CHOH adsorbed on Ru(0001) precovered with 2.5 acac per nm², 1.59 nm² cell, acac: acetylacetonate
functional: rev-vdW-DF2
remark: this method missed its lab check on clean surfaces; an adsorbed state may be short-lived; the clean surface's cell may differ in width
coverage-induced change in adsorption energy from the clean surface (positive if weaker): 0.06 eV

N adatom on Mo(110) already carrying 2.9 (CH3)3CN species/nm², 1.75 nm² cell
functional: r²SCAN+rVV10//rev-vdW-DF2
remark: the same calculation in rev-vdW-DF2 missed its lab check on clean surfaces; the clean surface's cell may differ in width
coverage-induced change in adsorption energy from the clean surface (positive if weaker): -0.09 eV